Q: What does HSE06-D3(BJ) on r2SCAN+rVV10 geometries give for the ZrSe2/In2S3 heterobilayer with polar α-In2Se3-type In2S3 (1×1 on 1×1 unit cells, polar layer strained to match, value with its dipole toward ZrSe2 minus value with it pointing away) (remark: not checked against measurements)?
A: The shift of the electrostatic potential in the vacuum above relative to that in the vacuum below is 3.405 V.